Computed values

[DFT (PBE)] AgMnO2 [P63/mmc]: atomic volume = 12.7 Å³/atom
[DFT (PBE)] monoclinic Ge8S3Se5 [C2/m], external pressure of 1.5 GPa: atomic volume = 21.1 Å³/atom
[DFT (PBE)] monoclinic Sc3InO6 [Cm]: atomic volume = 12.7 Å³/atom
[DFT (PBE)] hexagonal AlP [P63/mmc]: atomic volume = 19.9 Å³/atom
[DFT (PBEsol)] tetragonal Al5V2 [P4/mbm], -0.5% uniaxial deformation along [100]: atomic volume = 15.4 Å³/atom
[DFT (PBEsol)] Sr2HfPbO6 [I4/m]: atomic volume = 14.0 Å³/atom
[DFT (PBE)] TiSiO4 [P2]: atomic volume = 17.0 Å³/atom
[SevenNet-0 (machine-learned potential)] orthorhombic W2GeSi3 [Cmmm], -1% uniaxial deformation along [100]: atomic volume = 14.1 Å³/atom